ZrNbSn [I4/mmm], +3% biaxial strain in (110), no Poisson relaxation; MS0; DOS within ~0.2 eV of E$_F$ 0.573 states/eV per atom; strain energy 36.20 meV atom⁻¹; half-trace of the in-plane stress tensor (compression negative) 8.920 GPa
BaSrCa$_2$Sb$_2$O [I4mm], -2.4% isotropic strain within the (001) plane; rSCAN; strain energy 12.21 meV atom⁻¹; half-trace of the in-plane stress tensor (compression negative) -2.792 GPa
MnRe$_3$Ga$_4$Si$_4$ [I4mm], -1.5% [110] uniaxial strain; HSE06 hybrid DFT; calculated E$_{gap}$ 0.72 eV
germanium(IV) sulfide [I$\bar{4}$2d], 6 GPa; DD-r²SCANH; calculated E$_{gap}$ 3.13 eV [experiment: GeS2 (amorphous) at ambient pressure: optical gap 3.15 eV]
Mg$_5$SSe$_4$ [R3m]; HSE06 hybrid DFT; calculated E$_{gap}$ 3.64 eV
In3Al2As5 [R3m]; GGA-PBEsol (remark: without LO-TO splitting); highest-frequency Γ mode without LO–TO splitting 358 1/cm
Ba2PdCu [R3m]; MACE-MPA-0 (machine-learned potential) (remark: without LO-TO splitting); highest-frequency Γ mode without LO–TO splitting 133 1/cm
CsLiPdF$_6$ [P312]; HSE06 hybrid DFT; lowest Γ-point phonon frequency excluding acoustic modes (imaginary reported as negative) 45.53 1/cm
Cu2Ba2STeSe [Cm], (001) in-plane biaxial strain of +1%; r2SCAN meta-GGA; lowest Γ-point phonon frequency excluding acoustic modes (imaginary reported as negative) 35.38 1/cm
BaAlInO$_4$ [P6$_3$]; r2SCAN meta-GGA; highest phonon frequency at q = 0 for the cell used in the calculation 924.2 1/cm
Ru$_2$SiGe$_3$ [P3m1]; PBEsol+DMFT; largest paramagnetic-state d-shell local moment at long times 0.116 μ_B; max. instantaneous d moment 1.484 μ_B; quasiparticle mass renormalization 1.111
TaW$_3$Mo$_4$ [Pmmm], +1.5% isotropic strain within the (100) plane; EAM (force field); average volume per atom 16.4 A^3/atom